1. HfW [Fd-3m]: r2SCAN density of states within about 0.2 eV of the Fermi level 0.998 states/eV per atom, mean Fermi velocity 5.649 10⁵ m/s
2. CdZn5S4Se2 [P3m1], on the lattice of MgZn5S4Se2: PBEsol (remark: doubtful) mean electronic relative permittivity 6.668, long-wavelength refractive index (mean over directions) 2.582
3. Cd$_{4}$STe$_{3}$ [I-42m]: HSE06 energy of formation -0.63 eV per atom
4. CuSbS [Pnma]: PET-OMAD-S (machine-learned potential) shear modulus (Hill average) 20.72 GPa, Young's modulus (Hill average) 56.05 GPa, Poisson's ratio (Hill average) 0.352, longitudinal speed of sound in a polycrystal 4.051 km/s, transverse speed of sound in a polycrystal 1.935 km/s, elastic Debye temperature 232.1 K
5. Ca$_{2}$Mg$_{3}$Pd$_{2}$ [C2/m], biaxially strained by +2% in the (001) plane, cell otherwise fixed: PET-OMat-S (machine-learned potential) (remark: without LO-TO splitting) top optical phonon 257 cm⁻¹
6. CsScS$_{2}$ [P6$_{3}$/mmc], -4.5% strain along the [1-100] axis, no transverse cell relaxation: PBEsol calculated smallest direct gap 2.195 eV
7. AgCuIn2Se4 [I-42m]: LDA volume 25.1 Å³ per atom
8. CuAgGaBO$_{4}$ [I-4]: MACE-MPA-0 (machine-learned potential) (remark: without LO-TO splitting) top optical phonon 816 cm⁻¹
9. HfPd$_{6}$Zn [P4/mmm], under biaxial strain of +1.5% in the (001) plane: mBEEF volume 15.0 Å³ per atom
10. CaMn$_{2}$NAs [Cmcm]: r2SCAN lowest optical phonon at the zone centre (negative if imaginary) 110.0 cm⁻¹
11. KRbAuBr3Cl [Pm]: LDA energy of formation -1.34 eV per atom
12. bromosilane (SiH$_{3}$Br) [Cmc2$_{1}$], pressurized to 4 GPa: r²SCAN+D3(BJ) lowest optical phonon at the zone centre (negative if imaginary) 55.14 cm⁻¹
13. NaLiClBr [Pmm2]: r²SCAN+rVV10 energy of mixing from Li2ClBr and Na2ClBr in the P-4m2 structure 10.39 meV/atom
14. WSnO4 [Pnna], +1.5% biaxial strain in the (001) plane, other dimensions held: DD-r²SCANH calculated smallest direct gap 2.958 eV [measured: unstrained WSnO4 (β, P213): band gap 2.7 eV (approximate)]
15. SrMoF$_{6}$ [C2/m], under biaxial strain of -0.75% in the (100) plane: HSE03 largest spin moment on one atom 1.262 μB
16. Ge$_{3}$P$_{4}$ [P-43m]: LAK calculated smallest direct gap 0.771 eV